First-principles data

r²SCAN+SOC gives Sn₃Pd₂PtY₃ (P6̄2m, No. 189) (remark: doubtful: it includes the strain energy of another functional's geometry) a formation energy from the elements of -1.05 eV atom⁻¹. PET-OMAD-S (machine-learned potential) gives BaSrPt2Ga2 (P-3m1) a formation energy from the elements of -0.76 eV atom⁻¹. r2SCAN meta-GGA gives Ag₂BaGeSe₂S₂ (Fmm2, No. 42) a formation energy from the elements of -0.89 eV atom⁻¹. WC gives SnSrS₂ (Pmn2₁, No. 31) a formation energy from the elements of -1.45 eV atom⁻¹. HSE06 hybrid DFT predicts that PdNiSb4 (P21/c) has a formation energy from the elements of -0.34 eV atom⁻¹. DFT-LDA gives Ni₂Zr₃Si₄ (C2/m, No. 12) (remark: doubtful: it includes the strain energy of another functional's geometry) a formation energy from the elements of -0.94 eV atom⁻¹. DFT (PBEsol) predicts that Ca₂SrTe₃ (P3̄m1, No. 164) has a formation energy from the elements of -1.68 eV atom⁻¹. DFT-LDA gives Cu₂Y₂Mg₃ (Cmmm, No. 65) a formation energy from the elements of -0.17 eV atom⁻¹.